With r2SCAN, we obtain for monoclinic BiScCl6 (C2) an average volume per atom of 30.4 A^3/atom.
With HSE06, we obtain for monoclinic CsPuO4 (P2_1/c) a computed band gap Eg of 3.21 eV.
With r2SCAN, we obtain for rhombohedral HfTi3B4C2 (R3m) a ρ(300 K) of 6.9 μΩ·cm.
With r2SCAN with independent particles and HSE06's gap, where absorption reaches 1 per μm, we obtain for orthorhombic KIn3Se3 (Pnnm) (remark: by direct transitions alone, 0.07 eV above the indirect gap) a photon energy at α = 1 × 10⁴ cm⁻¹ of 1.51 eV.
Calculations on monoclinic BaSrMg2Zn2P4 (P2_1/m) with HSE06 (remark: with a line 82% as strong at 350 cm⁻¹) yield a wavenumber of the most intense infrared band calculated with HSE06 of 303 1/cm.
With r2SCAN, we obtain for cubic AlSi7C8 (F-43m) a theoretical density of 3.14 g/cm³, an energy relative to competing phases of 102 meV per atom, an energy of cohesion of 6.26 eV/atom and a total DOS at the Fermi energy of 0.30 per eV per atom.
With r2SCAN, we obtain for orthorhombic Na3Pd (Pnma) a magnetic moment of 0.00 μ_B/atom.
With r2SCAN, we obtain for hexagonal HoScB4 (P6/mmm) a theoretical density of 6.41 g/cm³, an energy relative to competing phases of 11 meV per atom and a total DOS at the Fermi energy of 0.29 per eV per atom.
With r2SCAN, we obtain for hexagonal Ni3Ga2Ge (P6/mmm) a shear modulus μ of 69 GPa and a tensile modulus of 180 GPa.
Calculations on monoclinic Zr5Ta2Nb5O5N15 (Cm) with r2SCAN yield a magnetic moment of 0.00 μ_B/atom.
Calculations on monoclinic TaO(AsO4) (C2) with r2SCAN, for one domain at 0 K yield a magnitude of the longitudinal piezoelectric coefficient d33 along c of 0.0 pC/N.
With r2SCAN, we obtain for cubic ScZr3CN3 (Pm-3m) a computed band gap Eg of 0.00 eV.
Calculations on trigonal YSiS (P3m1) with r2SCAN yield an average volume per atom of 20.9 A^3/atom.
With HSE06 with independent particles, at long wavelengths, we obtain for monoclinic ZnAl2Te4 (zinc aluminum telluride) (Pc) a static-limit birefringence Δn(0) at the HSE06 independent-particle level of 0.022 and a static refractive index (HSE06, independent-particle approximation) of 2.62.
With Boltzmann equation in r2SCAN+U, we obtain for trigonal RbCoMn2O6 (P-31m) (temperature: 300) a lattice thermal conductivity anisotropy κ_max/κ_min at 300 K (r2SCAN+U) of 24.3, a mean relative phonon linewidth at 300 K (r2SCAN+U) of 0.7 % and a proportion of κ_lat due to intermode phonon tunnelling at 300 K (Boltzmann transport, r²SCAN+U) of 1.00 %.
Calculations on monoclinic LaAgZnTeO6 (P2_1) (temperature: 300) with Boltzmann equation in the hybrid HSE06 yield an average lattice thermal conductivity at 300 K from the Boltzmann transport equation (HSE06) of 1.77 W/(m K), a phonon thermal conductivity κph in the direction where it is lowest, from the Boltzmann equation with HSE06 at 300 K of 1.57 W/(m K), a HSE06 Boltzmann-transport lattice thermal conductivity anisotropy (highest/lowest direction) at 300 K of 1.19, a mean relative phonon linewidth at 300 K (BTE, HSE06) of 5.05 % and a relative coherence contribution to the lattice thermal conductivity at 300 K (BTE, HSE06) of 24.12 %.
Calculations on monoclinic Si3N4 (trisilicon tetranitride) (C2/m) with r2SCAN yield a magnetic moment of 0.00 μ_B/atom.
With r2SCAN, we obtain for tetragonal LiZn2GeO4 (I-42m) a magnetic moment of 0.00 μ_B/atom.
Calculations on monoclinic CdAlSiAs3 (Cm) with r2SCAN+rVV10 yield an average volume per atom of 23.4 A^3/atom.
Calculations on monoclinic HfSnO4 (P2/c) with HSE06 yield an aa component of the lattice thermal conductivity tensor at 300 K (phonon Boltzmann equation, DFT-HSE06) of 17.19 W/(m K), a BTE-calculated LTC along the b axis at 300 K using HSE06 of 12.93 W/(m K), a HSE06 lattice thermal conductivity κ_lat in the c direction at 300 K from the phonon Boltzmann equation of 18.96 W/(m K), a thermal-conductivity-weighted median phonon mean free path at 300 K from HSE06 BTE calculations of 78.9 nm, an isotopically pure mean κL at 300 K (HSE06, BTE) of 16.55 W/(m K) and a four-phonon scattering rate normalized to the total rate for heat-carrying phonons at 300 K (BTE at the HSE06 level) of 2.7 %.
With r2SCAN, we obtain for tetragonal MgZnS2 (I-42d) (temperature: 300) a lattice thermal conductivity along the most conductive direction at 300 K (BTE, r2SCAN) of 15.42 W/(m K), an isotopically pure average lattice thermal conductivity at 300 K (r2SCAN, BTE) of 15.20 W/(m K), a 4-phonon to total scattering rate ratio for heat-carrying modes (phonon BTE, r2SCAN, 300 K) of 8.6 %, a Λ at κ_cum/κL = 0.5 (r2SCAN phonon BTE, 300 K) of 213.3 nm, a κL along a at 300 K (BTE, r2SCAN) of 14.37 W/(m K) and a lattice thermal cond. κ_latt ∥ b (T = 300 K, r2SCAN, Boltzmann eq.) of 14.37 W/(m K).
With PBEsol, we obtain for monoclinic Y3CS (C2/m) a bulk elastic modulus of 80 GPa.
With Boltzmann equation in r2SCAN, we obtain for kesterite Ag2ZnGeS4 (I-4) a ratio of coherence conductivity κc to total lattice thermal conductivity κL at 300 K (BTE with the r2SCAN functional) of 18.00 %, a κph anisotropy ratio (max/min, 300 K, r2SCAN-BTE) of 1.17, a minimum principal component of κph(300 K) from the BTE at the r²SCAN level of 0.63 W/(m K), a ⟨Γ/ω⟩ (phonon BTE, r2SCAN, 300 K) of 4.20 % and a direction-averaged lattice contribution to the thermal conductivity at 300 K from Boltzmann transport theory at the r2SCAN level of 0.70 W/(m K).
Calculations on cubic CdZnAl4O8 (F-43m) with r2SCAN yield a theoretical density of 4.92 g/cm³, an energy relative to competing phases of 31 meV per atom and an energy of cohesion of 5.60 eV/atom.
Calculations on hexagonal LiAlSi7As2 (P6_3mc) with r2SCAN yield a theoretical density of 2.75 g/cm³, an energy relative to competing phases of 51 meV per atom and an energy of cohesion of 4.15 eV/atom.
Calculations on the (010) surface of Ag2Br (Cmcm) with r2SCAN+rVV10 yield a surface energy per unit area of 0.15 J/m².
Calculations on tetragonal AgCdBeInTe4 (I-4) with G0W0 from r2SCAN (with r2SCAN's spin-orbit coupling added) yield a smallest direct bandgap in single-shot GW (G₀W₀) with spin–orbit effects of 1.18 eV and a computed minimum direct gap minus fundamental gap from G0W0 with spin-orbit coupling of 0.00 eV.
With r2SCAN, we obtain for Cu6Sn5 (C2/c) a magnetic moment of 0.00 μ_B/atom.
With r2SCAN, we obtain for rhombohedral La2Tc3Ni (R-3m) a computed band gap Eg of 0.00 eV.
With r2SCAN+rVV10, we obtain for trigonal Li15Mg9Pd11AgSn12 (P3m1) a shear modulus μ of 38 GPa and a tensile modulus of 97 GPa.
With r2SCAN, we obtain for CaMgMn2O4 (Cmmm) a formation energy per atom of -2.45 eV/atom.
Calculations on orthorhombic LuBiTi2O7 (Ima2) with r2SCAN+U yield an average volume per atom of 12.2 A^3/atom.